## Cs3TaO2S2 [Imm2]
PBEsol+U results
electron band mass: 0.53 m_e

## monoclinic MoTiW₂Si₄ [Pm]
DFT (PBEsol) results
DOS near E_F (about ±0.2 eV): 0.512 states/eV per atom
Hill shear modulus: 113.0 GPa
polycrystalline Young's modulus (Hill): 289.3 GPa
Poisson's ratio (Voigt–Reuss–Hill average): 0.280
polycrystalline longitudinal sound velocity: 6.332 km s⁻¹
isotropic aggregate V_S: 3.502 km s⁻¹

## trigonal Ge₂As₂Te₅ [P-3m1]
r2SCAN+rVV10 results
a-axis length: 4.113 Å
cell parameter along the c axis: 16.86 Å
ρ: 6.273 g/cm^3
mean nearest-neighbor separation: 2.886 Å
observed: a = 4.084, c = 17.01 Å (trigonal), density 6.3 g/cm³ (trigonal, X-ray density)

## trigonal Pt₂ZrS₂Te₄ [P3m1], P = 0.5 GPa
optB88-vdW results
DOS near E_F (about ±0.2 eV): 0.484 states/eV per atom

## CsK2TlCl4 [P2/m], +0.8% biaxial strain in the (001) plane
OFR2 results
mean atomic volume: 32.9 A^3/atom

## orthorhombic Rh₂TaB₄ [Immm], uniaxial [001] strain of -1.5%
r2SCAN meta-GGA results
a-axis length: 3.145 Å
cell length b: 3.290 Å
cell parameter along the c axis: 12.72 Å
ρ: 10.85 g/cm^3
mean nearest-neighbor separation: 2.005 Å
shortest B nearest-neighbour distance: 1.791 Å

## trigonal PdLiKF₆ [P312]
WC results
remark: doubtful: it includes the strain energy of another functional's geometry
formation energy per atom: -2.13 eV/atom

## trigonal VNb₅CN₅ [P3m1]
DFT (PBEsol) results
C33: 816.4 GPa
C44: 199.4 GPa
Poisson's ratio (Voigt–Reuss–Hill average): 0.238
polycrystalline longitudinal sound velocity: 8.709 km s⁻¹
isotropic aggregate V_S: 5.106 km s⁻¹
Debye temperature Θ_D from the average sound velocity: 772.2 K